Simulation summary

tetragonal Sn₂Co [I4/mcm] / HSE06 (remark: doubtful: it includes the strain energy of another functional's geometry) / E_f: 0.17 eV per atom
hexagonal SnCo₃Nb₂ [P6₃/mmc], (101̄0)-oriented surface, 4.3 Å thick film / PBEsol / E_surf: 2.87 J/m2
rhombohedral CuSc₅Se₂S₆ [R3m] / PBEsol / effective mass of electrons: 0.83 m_0
PdNiCu2 [R-3m] / HSEsol / magnetic moment per atom: 0.30 μB/atom
rhombohedral Y₈Si₃Te₄Se [R3̄m], neutral V(Y) center (next to 3 Si and 3 Te), 32-atom supercell / HSE06 / D(E) averaged from about 0.4 eV below to about 0.4 eV above EF: 0.237 states/eV per atom
K2LiGaAs2 [Cmce], (110) surface, 9.6 Å film / optB88-vdW / E_vac − E_VBM: 3.45 eV
monoclinic InScK₂O₄ [P2/m] / HSE06 / calculated largest energy gap near the Fermi level: 4.500 eV / calculated energy gap between occupied and unoccupied states: 4.500 eV
rhombohedral Sr₂KRbI₆ [R3], neutral V(Sr) center (site 2 of 2), 30-atom supercell / HSE06 / calculated largest energy gap near the Fermi level: 3.631 eV / calculated energy gap between occupied and unoccupied states: 0.792 eV / net spin magnetisation per cell: 2 μB / highest spin moment of any atom: 0.525 μB
LaYGeSe [R3m], Sb substituting for Ge, 1 in 7 / HSEsol (remark: doubtful: the average over energy may be far from the value at the Fermi level itself, and can even change the other way) / D(E) averaged from about 0.4 eV below to about 0.4 eV above EF: 0.138 states/eV per atom
tetragonal WCuBa₂O₆ [I4/mmm], neutral V(Ba) center, 30-atom host supercell, chemical potentials taken from the elemental phases / MS0 (remark: doubtful: it includes the strain energy of another functional's geometry) / E_f: 8.21 eV
monoclinic InAl₅N₅As [Cm] / r²SCAN / atomic volume: 12.7 Å³ per atom
rhombohedral KTe₃O₆F [R3̄], neutral V(F) center, 44-atom host supercell, chemical potentials taken from the elemental phases / r²SCAN+D4 (remark: doubtful: it includes the strain energy of another functional's geometry) / E_f: 4.66 eV
rhombohedral Sr₂Ba₅ [R3̄m], (112̄0)-oriented surface, 6.8 Å thick film / HSE06 / D(E) averaged from about 0.2 eV below to about 0.2 eV above EF: 1.026 states/eV per atom
orthorhombic GaCo₃Hf₃ [Cmcm], Si(Ga) center, on 1 of 6 sublattice sites / PBEsol / D(E) averaged from about 0.4 eV below to about 0.4 eV above EF: 0.841 states/eV per atom
beta1-Cu3Al [Fm-3m], Li substituting for Al, 1 in 8 / r²SCAN (remark: doubtful) / energy of substitution: 0.62 eV
Zr2Pd2Ag2InAl [P-4m2] / rev-vdW-DF2 / D(E) averaged from about 0.4 eV below to about 0.4 eV above EF: 0.428 states/eV per atom